Calculated properties

| formula | space group | case | method | remark | average distance from the dopant site to its 6 nearest neighbors [Å] |
|---|---|---|---|---|---|
| CuLuO2 | P63/mmc, #194 | Ti_Lu, 1 out of 8 | r2SCAN meta-GGA | doubtful: the run may have ended in a false, metastable or unconverged electronic or spin state | 2.109 |